2H-CdI2 in P-3m1, sheet, 2 layers by PET-OMAD-S+D3(BJ) (machine-learned potential) → cleaving energy 0.37 J/m²
L11 CuNi in R-3m, (11-20) surface, 7.4 Å film by r²SCAN → D(E) averaged from about 0.2 eV below to about 0.2 eV above E<sub>F</sub> 1.120 states/eV per atom
magnesium lead oxide (MgPbO<sub>2</sub>) in P4mm, #99, 2D sheet, 2-layer slab by LDA → computed minimum vertical band gap 2.422 eV
tungsten sulfoselenide in P-1, #2, substitutional Bi on the Se site (BiSe) (site 1 of 2), 1/8 substitution by r²SCAN → M<sub>tot</sub> per cell 0.997 μ_B, largest atomic spin magnetic moment 0.218 μ_B
RuCu2 in I4/mmm by PBEsol → D(E) averaged from about 0.2 eV below to about 0.2 eV above E<sub>F</sub> 0.851 states/eV per atom
SiGe in R3m, Ga substituting for Si (next to 4 Si), 1 in 16 by RPBE (remark: doubtful: it includes the strain energy of another functional's geometry) → substitution energy E<sub>sub</sub> 0.53 eV
Ga2SeS in R3m by PBE+D3(BJ) → computed band gap 1.11 eV
cerussite (PbCO3) in Pnma, (010) surface, 5.2 Å film by SCAN → computed minimum vertical band gap 4.146 eV [expt.: bulk PbCO3 (Pnma): band gap = 4.4 eV]
Pb2Sn4S3Se3 in Pm, neutral Pb-on-S antisite (site 3 of 3), 24-atom cell by PBEsol → computed energy gap between occupied and unoccupied states 0.000 eV
TaSiC2 in P63mc by PET-OMat-S (machine-learned potential) → Voigt–Reuss–Hill shear modulus 88.37 GPa, Hill Young's modulus E<sub>H</sub> 229.8 GPa, elastic constant C<sub>11</sub> 343.3 GPa, elastic constant C<sub>12</sub> 109.6 GPa, elastic constant C<sub>13</sub> 113.3 GPa, elastic constant C<sub>33</sub> 367.4 GPa
cubic perovskite potassium nickel trifluoride, substitutional Ba on the K site (BaK), with 12.5% barium by PBEsol (remark: doubtful: the cells may be in different spin or electronic states, so their differences needn't come from the stated change) → M<sub>tot</sub> per cell 15 μ_B
GaInAsSb in Pmn2<sub>1</sub>, #31 by PET-MAD-S 1.6 (machine-learned potential) → ΔH<sub>f</sub> -0.28 eV per atom
lanthanum copper oxysulfide in P4/nmm, #129 by HSEsol → computed maximum bandgap in the neighbourhood of the Fermi energy 2.803 eV, computed energy gap between occupied and unoccupied states 2.803 eV [expt.: band gap = 3.1 eV (ZrCuSiAs type)]
ordered Sn<sub>0.5</sub>Ge<sub>0.5</sub>Se<sub>2</sub> in P2/m, #10 by PBE+D3(BJ) → length of lattice vector a 5.915 Å, length of lattice vector b 3.723 Å, lattice constant c 6.467 Å, density ρ 5.915 g/cc, average distance from each atom to its closest neighbor 2.620 Å, lattice angle β of the conventional cell 90.04 deg
(001) B1 rubidium chloride surface, 9.8 Å thick film by PBE+D3(BJ) (remark: doubtful: it includes the strain energy of another functional's geometry) → surface energy 0.19 J/m²
(11-20) MoSi<sub>3</sub>C<sub>4</sub> surface in P3m1, #156, 6.2 Å thick film by PBE (remark: doubtful: the gap is so narrow that the bands may be crossed or inverted) → computed band gap 0.13 eV
Co-Fe compound CoFe in Imma, #74, (001) slab, 7.9 Å thick film by PBE (remark: doubtful: it includes the strain energy of another functional's geometry) → surface energy 2.48 J/m²
(100) MnP-type zirconium monotelluride surface, 11.1 Å thick film by PBE → D(E) averaged from about 0.2 eV below to about 0.2 eV above E<sub>F</sub> 0.822 states/eV per atom
NbWSe<sub>2</sub>Te<sub>2</sub> in P3m1, #156, neutral vacancy on the Te sublattice (VTe) (next to 3 Nb), 24-atom host supercell, chemical potentials taken from the elemental phases by vdW-DF2 (remark: doubtful: it includes the strain energy of another functional's geometry) → formation energy 0.29 eV
yttrium scandium aluminum nitride (YScAl<sub>2</sub>N<sub>4</sub>) in R-3m, #166 by MACE-MPA-0+D3(BJ) (machine-learned potential) → B<sub>0</sub> 224 GPa
(110) ordered Sc<sub>0.6</sub>In<sub>0.4</sub>N surface in C2/m, #12, 9.1 Å thick film by r²SCAN → electron affinity χ 3.10 eV
GeSi<sub>5</sub> in C2/m, #12, neutral vacancy on the Si sublattice (VSi) (site 1 of 3), cell size N<sub>atoms</sub> = 36 by mBJ → computed maximum bandgap in the neighbourhood of the Fermi energy 0.263 eV, computed energy gap between occupied and unoccupied states 0.000 eV
tantalum tungsten selenide (TaWSe<sub>4</sub>) in P-6m2, #187, neutral vacancy on the W sublattice (VW), 24-atom host supercell, chemical potentials taken from the elemental phases by PET-OMAD-S (machine-learned potential) (remark: doubtful: it includes the strain energy of another functional's geometry) → formation energy 4.48 eV
(100) lithium hafnate surface in C2/m, #12, 9.3 Å thick film by LDA → electron affinity χ 2.07 eV